Ca<sub>3</sub>Nb<sub>2</sub>O<sub>8</sub> (space group C2/m, monoclinic) was studied in r2SCAN (remark: doubtful), where its hole effective mass (harmonic mean over directions) equals 2.479 m_0.

Sc<sub>3</sub>SbGa<sub>4</sub>O<sub>12</sub> (space group P2, monoclinic) was studied in r2SCAN, where its volume equals 12.0 Å^3/atom.

AuRhO<sub>2</sub> (space group R-3m, rhombohedral) was studied in LDA, where its electron band mass equals 0.52 m_0.

Within r2SCAN, SrZn<sub>2</sub>GeSi (space group Fmm2, orthorhombic) is found to have a volume of 19.6 Å^3/atom.

LaH<sub>2</sub>Br (space group R-3m, rhombohedral) was studied in r2SCAN+D3(BJ), where its minimum optical phonon frequency ω<sub>min</sub> at the Γ point (imaginary modes negative) equals 42.20 cm-1.

Ca<sub>4</sub>N<sub>2</sub>ClI (space group R-3m, rhombohedral) (+2.4% (11-20) biaxial strain) was studied in LDA, where its volume equals 20.1 Å^3/atom.

Within DD-RSH-CAM, KCd<sub>2</sub>AlS<sub>4</sub> (space group I-42m, tetragonal) is found to have a computed smallest direct gap of 3.079 eV.

Within r2SCAN, GeTa3C3Sn (space group Amm2) is found to have a formation energy per atom of 0.28 eV per atom.

hafnium diselenide (space group Pbca, orthorhombic) was studied in r2SCAN, where its minimum optical phonon frequency ω<sub>min</sub> at the Γ point (imaginary modes negative) equals 46.34 cm-1.

InGa<sub>4</sub>As<sub>4</sub>Sb (space group Cm, monoclinic) was studied in r2SCAN, where its volume equals 25.0 Å^3/atom.

Cd2HgSTe2 (space group Imm2) was studied in LDA, where its computed bandgap equals 0.00 eV.

Within r2SCAN-L, MgCd<sub>2</sub>HgTe<sub>4</sub> (space group P3m1, trigonal) is found to have a computed smallest direct gap of 0.663 eV.